Q: What does GGA-PBEsol give for MgHgZn3S5 (R3m)?
A: The E_form is -0.79 eV atom⁻¹.